DFT results

* ScAlP2 in P3m1: LDA V/N 22.4 Å³ per atom
* ordered Mg0.5Zn0.5O in P4/mmm, -0.75% biaxial strain in the (001) plane: GGA-PBEsol static dielectric constant κ 15.7
* O6Pb2RuSn in C2/m: WC net magnetization 0.20 μB per atom
* Ti2CuAl in Cmmm, at 6 GPa: optB88-vdW density of states within about 0.2 eV of the Fermi energy 1.031 states/eV per atom, mean Fermi speed 3.055 10⁵ m/s
* GeMg2O4 in P-3m1, +0.8% uniaxial strain along [11-20]: rigid-ion Morse (force field) energy difference ΔE with respect to the unstrained lattice 0.202 meV atom⁻¹, uniaxial stress (+ tensile, − compressive) 0.705 GPa
* Pb2InPO6 in P4/mmm: MACE-MPA-0 (machine-learned potential) V/N 13.0 Å³ per atom
* MoReS8W2 in P-6m2, +1% biaxial strain in the (0001) plane: PBE+D3(BJ) out-of-plane strain normal to (0001) -0.463 %
* InSbSe2Te, atomically thin sheet: LDA (remark: doubtful) electron affinity (EA) 4.93 eV